Simulation summary

compound & symmetry & method & remark & result \\
\hline
Nb1 Ta2 Te6 & C2/m & PBEsol & - & mean separation ⟨d⟩ between tantalum and its 6 closest neighbors 2.775 angstrom \\
Hf1 Ta1 Te8 V1 Zr1 & P2/m & PBE+D3(BJ) & - & mean separation ⟨d⟩ between tantalum and its 6 closest neighbors 2.789 angstrom; mean separation ⟨d⟩ between vanadium and its 6 closest neighbors 2.737 angstrom \\
TiHfTaNbO8 & P-1 & PBE & - & mean separation ⟨d⟩ between tantalum and its 6 closest neighbors 2.016 angstrom \\
O8 Ru1 Ta1 Zr2 & Imm2 & PBEsol & - & mean separation ⟨d⟩ between tantalum and its 6 closest neighbors 1.993 angstrom \\
ordered Ta$_{0.5}$Nb$_{0.5}$SbO$_{5}$ & P1 & PBE & - & mean separation ⟨d⟩ between tantalum and its 6 closest neighbors 2.022 angstrom \\
ordered Ta$_{1.5}$Nb$_{0.5}$O$_{5}$ & Cm & PBEsol & - & mean separation ⟨d⟩ between tantalum and its 6 closest neighbors 1.987 angstrom; mean separation ⟨d⟩ between niobium and its 6 closest neighbors 1.993 angstrom \\
O8 Sb1 Ta1 Y2 & P2 & PBE & - & mean separation ⟨d⟩ between tantalum and its 6 closest neighbors 2.032 angstrom; mean separation ⟨d⟩ between antimony and its 6 closest neighbors 2.027 angstrom \\
M'-dysprosium tantalate & - & PBEsol & not the ground state; doubtful: the cells may be in different spin or electronic states, so their differences needn't come from the stated change & mean separation ⟨d⟩ between tantalum and its 6 closest neighbors 2.013 angstrom \\
ordered Ta$_{0.5}$Nb$_{1.5}$VC$_{3}$ & C2/m & PBEsol & - & mean separation ⟨d⟩ between tantalum and its 6 closest neighbors 2.184 angstrom; mean separation ⟨d⟩ between vanadium and its 6 closest neighbors 2.136 angstrom \\
ordered CrTa$_{0.5}$Nb$_{0.5}$Se$_{4}$ & Pm & rev-vdW-DF2 & - & mean separation ⟨d⟩ between tantalum and its 6 closest neighbors 2.584 angstrom; mean separation ⟨d⟩ between niobium and its 6 closest neighbors 2.593 angstrom \\
Na2 O6 Sb1 Ta1 & P2$_{1}$/c & PBE & - & mean separation ⟨d⟩ between tantalum and its 6 closest neighbors 1.994 angstrom; mean separation ⟨d⟩ between antimony and its 6 closest neighbors 1.999 angstrom \\